Simulation summary

Formula  System  Theory  Remark  Result
monoclinic (P21/c) HfO2 with Y on 6.25% of the cation sites and Ta on 6.25% of the cation sites  clamped to the polar phase's (001) plane at +2% biaxial strain, in its own lowest orientation, one quasi-random Hf28Y2Ta2O64 cell  r2SCAN+rVV10  -  ECN(Y) 6.7; average bond length of Y 2.244 Å; ECN(Hf) 6.7; average bond length of Hf 2.124 Å; ECN(Ta) 6.5; average bond length of Ta 2.040 Å
antipolar orthorhombic Pbca Hf₀.₅Zr₀.₅O₂ with an yttrium cation fraction of 6.25% and a compensating oxygen-vacancy concentration of 1.56% of O sites  epitaxial constraint: polar phase (001), biaxial strain +3%, orientation of lowest energy for this phase, 1 SQS, Hf₁₅Zr₁₅Y₂O₆₃  r2SCAN+rVV10  -  ECN(Y) 6.4; average bond length of Y 2.280 Å; ECN(Hf) 6.7; average bond length of Hf 2.152 Å; ECN(Zr) 6.6; average bond length of Zr 2.164 Å
Y- and F-doped o-HfO₂ (Pca2₁), Y on 6.25% of cation sites and F on 3.12% of anion sites  fully relaxed Hf₃₀Y₂O₆₂F₂ supercell, one special quasi-random structure  r2SCAN+rVV10  -  ECN(Y) 6.9; average bond length of Y 2.249 Å; ECN(Hf) 6.8; average bond length of Hf 2.132 Å; ECN(O) 3.4; average bond length of O 2.134 Å
monoclinic (P21/c) ZrO2 with Y on 12.5% of the cation sites and compensating vacancies on 3.12% of the O sites, with the dopants clustered on neighbouring sites  no external stress, supercell composition Zr₂₈Y₄O₆₂  r2SCAN+rVV10  -  ECN(Y) 6.1; average bond length of Y 2.235 Å; ECN(Zr) 6.5; average bond length of Zr 2.139 Å; ECN(O) 3.4; average bond length of O 2.149 Å
tetragonal (P42/nmc) ZrO2 with Y on 6.25% of the cation sites and compensating vacancies on 1.56% of the O sites  clamped to the polar phase's (001) plane at +2% biaxial strain, in its own lowest orientation, one quasi-random Zr30Y2O63 cell  r2SCAN+rVV10  the tetragonal cell is distorted, and is tetragonal only on average  ECN(Y) 7.5; average bond length of Y 2.336 Å; ECN(Zr) 6.1; average bond length of Zr 2.133 Å; ECN(O) 3.1; average bond length of O 2.142 Å
P21/c ZrO₂ with 12.5% of the cations replaced by Y, charge-balanced by O vacancies at 3.12% site concentration  fully relaxed Zr₂₈Y₄O₆₂ supercell, one special quasi-random structure  r2SCAN+rVV10  -  ECN(Y) 6.6; average bond length of Y 2.277 Å; ECN(Zr) 6.5; average bond length of Zr 2.136 Å; ECN(O) 3.4; average bond length of O 2.148 Å